Calculated properties

We ran r2SCAN+rVV10 on an F atom (bonded to B, and to Al of the surface; one of 2 alike) of intact adsorbed BF3 on bare AlN (10$\bar{1}$0) substrate (surface concentration Γ = 1.08 nm⁻²) (remark: at best metastable, as a reacted form is lower; a bond of the surface opens) and found that its bond length F-B is 1.51 Å, its bond length F-Al (to the surface) is 1.86 Å and its height above the adsorbate-free surface's top heavy atom is 1.9 Å.